Computed values

compound & symmetry & theory & effective valence band density of states (300 K) [per cm³] & splitting between the top valence band and the next same-spin band [eV] & absolute energy difference between the majority- and minority-spin VBMs [eV] \\
\hline
Br$_{6}$Cs$_{3}$Ti & C2/c & r2SCAN+U+rVV10 & 3.3e+20 & 0.00 & 1.02 \\
NiO$_{8}$PdV$_{2}$ & P$\bar{3}$m1 & r2SCAN+U & 1.1e+20 & 0.45 & 0.16 \\
Ag$_{2}$Br$_{6}$Pu & P2$_{1}$/c & r2SCAN+rVV10 & 1.1e+20 & 0.00 & 0.12 \\
CaCo$_{2}$O$_{8}$P$_{2}$ & P$\bar{1}$ & r2SCAN+U & 1.2e+21 & 0.00 & 0.24 \\
GdAlCO & R-3m & DFT (r2SCAN) & 2.6e+19 & 0.00 & 0.45 \\
CdMnO$_{6}$Te & P$\bar{3}$1c & r2SCAN+U & 2.4e+20 & 0.00 & 0.24 \\
ZnTiV(PO4)3 & Cc & r2SCAN+U & 2.4e+20 & 0.02 & 1.89 \\
Br$_{6}$GaRbU & P$\bar{3}$1c & r2SCAN+U & 2.1e+20 & 0.00 & 0.26 \\
honeycomb layered Co$_{2}$Na$_{3}$O$_{6}$Sb & - & r2SCAN+U & 1.4e+21 & 0.27 & 0.11 \\
Cl$_{6}$LiNbRb & P$\bar{3}$1c & r2SCAN+rVV10 & 1.2e+21 & 0.00 & 2.60 \\
CrGeO$_{6}$Sn & P4$_{2}$nm & r2SCAN+U & 9.6e+19 & 0.00 & 0.22 \\
CrF$_{6}$Sr & C2/m & r2SCAN+U & 1.7e+20 & 0.21 & 1.20 \\
F$_{6}$Fr$_{2}$MoNa & Fm$\bar{3}$m & r2SCAN+U & 3.4e+21 & 0.00 & 2.77 \\
Gd$_{4}$O$_{7}$S$_{3}$Si$_{2}$ & I4$_{1}$/amd & DFT (r2SCAN) & 2.5e+20 & 0.00 & 0.01 \\
Br$_{4}$Cs$_{2}$CuI$_{2}$ & I4/mmm & r2SCAN+rVV10 & 1.4e+20 & 0.41 & 0.36 \\
FrO$_{8}$S$_{2}$V & P$\bar{3}$ & r2SCAN+U & 5.6e+20 & 0.10 & 1.56 \\